DFT results

Formula, Method, Remark, Calculated Tauc bandgap Eg [eV], Real part of the refractive index at 633 nm
amorphous Ti49Zr42Nb9 oxide, r2SCAN with HSE06's shift, a learned potential made the glass, 4.22, 2.328
amorphous Si0.8Ca0.2O0.83N0.65, r2SCAN with HSE06's shift, a learned potential made the glass, 5.25, 1.776